Simulation summary

Formula, Symmetry, Case, Theory, Remark, Result
A-type La2O3, -, "Co-for-La substitution, charge +3, spin 5/2, about Cs symmetry, nucleus: La with 7 O at 2.32 to 2.75 Å, 3.4 Å from the atom with the most spin, mean of 2 alike", HSE, "hardly checked against measurements for such a metal; a lower, rearranged state exists; the isotropic part lacks core polarization", principal ¹³⁹La hyperfine value (smallest in size) 4.98 MHz; principal ¹³⁹La hyperfine value (middle in size) 5.42 MHz; principal ¹³⁹La hyperfine value (largest in size) 10.6 MHz
additional rhodium atom in the amorphous Ga2O3 matrix, -, "in the 0 charge state, mean over the most stable site of each cell", r²SCAN, this method missed its lab check; a learned potential made the glass; charge or spin leaves the guest in some cells, distance from Rh to its nearest atom 1.96 Å
reaction SiHCl3* → SiHCl2* + Cl* on Si-terminated MnP-type RhSi(011) (axes b < a < c) precovered with 7.6 Cl per nm², -, simulation cell of 1.58 nm² in the surface plane, optB88-vdW//rev-vdW-DF2, "the same calculation in rev-vdW-DF2 missed its lab check on clean surfaces' barriers; the layer rearranges into a higher form than its reference, and a lower one may exist; the clean surface's value is doubtful; it binds differently on the clean surface", "energy of the transition state less that on the clean surface, both relative to the gas 2.09 eV"
Co, Fm-3m, "Mn_Co + N_i defect complex, 108-site supercell, pair separation 1.91 Å, 4 common host neighbors, N coordinated by 5 Co", PBEsol on rescaled r2SCAN geometries, not checked against measurements; the functionals find different magnetic states, binding energy (positive if they attract) 0.294 eV
gaseous Hf(NMe2)4, -, name: tetrakis(dimethylamido)hafnium (TDMAH), binary-encounter-Bethe (BEB) theory on G0W0 levels//ωB97X-D3(BJ), not checked against measurements, "electron-impact ionization rate coefficient (Maxwellian electrons, kT = 2 eV) 1.9e-15 m³/s; electron-impact ionization rate coefficient (Maxwellian electrons, kT = 3 eV) 1.2e-14 m³/s; electron-impact ionization rate coefficient (Maxwellian electrons, kT = 5 eV) 6.3e-14 m³/s; electron-impact ionization rate coefficient (Maxwellian electrons, kT = 10 eV) 3e-13 m³/s"
diamond cubic Si, Fd-3m, "Cl on Si's site, charge 0, spin 1/2, about C1 symmetry, nucleus: Si with 4 Si at 2.35 to 2.36 Å, 3.65 Å from the atom with the most spin", HSE, may be spin-contaminated; the isotropic part lacks core polarization, principal ²⁹Si hyperfine value (smallest in size) -29.7 MHz; principal ²⁹Si hyperfine value (middle in size) -31.5 MHz; principal ²⁹Si hyperfine value (largest in size) -38.8 MHz
amorphous HfO2 on monolayer WS2, -, W atom (bonded to 5 S at 2.37 to 2.40 Å; 2.4 Å from the defect's centre; 3.0 Å into the monolayer WS2 from the other interface) at an S vacancy (charge 0; 1.5 Å into the monolayer WS2 from the interface) in a stack, HSE06 ΔSCF on HSE06+D3(BJ) geometries, atoms' shifts narrowly missed their lab check; one small model of the interface, core-level W 4f binding-energy shift (relative to the mean line inside the monolayer WS2 without the defect) -0.06 eV
non-crystalline In-Zn oxide of metal composition In:Zn = 5:1, -, "O atom (neighbours In at 2.10 Å (which has 5 O), In at 2.12 Å (5 O), In at 2.30 Å (6 O), In at 2.31 Å (5 O); 2.43 Å from the defect) at an O vacancy (charge 0; the missing O was bonded to 4 In; nearest metals In at 1.9 Å, In at 2.3 Å, In at 2.5 Å, In at 2.7 Å and Zn at 3.1 Å)", LAK on r2SCAN geometries, such values missed their lab check; a learned potential made the glass; it may ionize in a larger cell, quadrupole coupling C_Q of ¹⁷O 2.25 MHz; field-gradient asymmetry η 0.04
"hydroxylated α-cristobalite SiO2(101) (single silanols, 4.9 OH/nm²)", -, "band of the antisymmetric C-H stretch of CH3 bonded to Si (6 modes per cell) at the reacting site before the step O-SiMe3* + BCl3 → O-BCl2* + SiMe3Cl (earlier: SiMe3(NMe2) binds at O-H and loses NMe2 as HNMe2), lateral cell size 1.6 nm²", rev-vdW-DF2, not checked against measurements, "infrared intensity (per cell, field normal to the surface) 14 km/mol"
"amorphous multicomponent oxide with In, Ga and Zn cations in a mole ratio of 5:1:6", -, "O atom (bonded to 2 In and 1 Ga; to 3 In and 1 Ga without the defect; 2.38 Å from the defect) at interstitial H (charge +1; as a hydroxyl; nearest metals In at 2.5 Å, In at 2.6 Å, In at 2.7 Å, Ga at 2.7 Å and Zn at 3.0 Å)", HSE06 on r2SCAN geometries, "such values missed their lab check; a learned potential made the glass; the sign means little, as η is near 1", quadrupole coupling C_Q of ¹⁷O 4.38 MHz
Mo, Im-3m, "Cu_Mo + N_i defect complex, supercell, N_sites = 108", RPBE on rescaled r2SCAN geometries, "not checked against measurements; the interaction reaches far, so further shells and periodic images may matter", "binding energy (of the most stable configuration found, positive if they attract) 0.629 eV"
reaction Rh(hfac)(CO)2* → Rh(CO)2* + hfac* on Rh(211) precovered with 5.6 O per nm², -, "1.78 nm² cell, hfac: hexafluoroacetylacetonate", r2SCAN+rVV10//rev-vdW-DF2, the same calculation in rev-vdW-DF2 missed its lab check on clean surfaces' barriers; the slab's lower magnetic state isn't used; it binds differently on the clean surface; DFT didn't follow the whole path; the clean surface's value is doubtful, "energy of the transition state less that on the clean surface, both relative to the gas 2.15 eV"
an extra Al atom in amorphous Hf2Si2O5N2, -, "charge +1, mean over cells", PBEsol on r2SCAN geometries, not checked against measurements; a learned potential made the glass; charge or spin leaves the guest in some cells; a lower path may be missing, barrier to migrate 10 Å from its lowest site 3.40 eV
TiN, Fm-3m, "open step along [11-2] on the Ti-ended (111) surface, unreconstructed, one layer high, from the vicinal (375) surface with terraces 7.4 Å wide, lowest-energy edge termination in PBEsol at midway chemical potentials, whose least coordinated atom is Ti with 3 neighbours, with 1 more N atom per period than the crystal and its terraces would have", r2SCAN+rVV10 on rescaled PBEsol geometries, "run without spin, though a magnetic state lies lower; such dipoles came out smaller than the few measured ones", step dipole moment per period (positive if it lowers the work function) 0.949 D
bare W(110) slab, -, "surface W atom (bonded to 10 W, and to O of the adsorbate; level with the adsorbate-free surface's top heavy atom; one of 3 alike) beside intact adsorbed OH, θ = 0.88 nm⁻²", r2SCAN+rVV10, -, shortest bond length W-W 2.68 Å; longest bond length W-W 3.19 Å; bond length W-O (to the adsorbate) 2.23 Å
reaction H2* + Cl* → HCl* + H* on Si-terminated IrSi(011) (axes b < a < c) precovered with 8.9 Cl per nm², -, simulation cell of 1.57 nm² in the surface plane, r2SCAN+rVV10//rev-vdW-DF2, the same calculation in rev-vdW-DF2 missed its lab check on clean surfaces' barriers, activation barrier from the separately adsorbed reactants 0.66 eV; reverse activation barrier from the separately adsorbed products 1.03 eV